LAK ΔSCF on r²SCAN geometries predicts that the O atom (of those within 4 Å) whose 1s level changes most at an O vacancy holding one H (charge -1; with two electrons trapped on metals) in amorphous indium gallium zinc oxide with an atomic ratio of In:Ga:Zn = 3:2:1 (remark: not checked against measurements; a learned potential made the glass; most sites may ionize in a larger cell; some sites include a lasting rearrangement of the glass; most sites are probably less stable than at charge +1) has an O 1s binding energy shift scatter (1σ, 32 sites) of 0.49 eV. LAK ΔSCF on r²SCAN geometries gives the O atom (of those within 4 Å) whose 1s level changes most at an O vacancy holding one H (charge -1; with two electrons trapped on metals) in amorphous indium gallium zinc oxide with an atomic ratio of In:Ga:Zn = 2:1:3 (remark: not checked against measurements; a learned potential made the glass; most sites may ionize in a larger cell; some sites aren't minima in HSE06; some sites include a lasting rearrangement of the glass; most sites are probably less stable than at charge +1) an O 1s binding energy shift scatter (1σ, 25 sites) of 0.43 eV.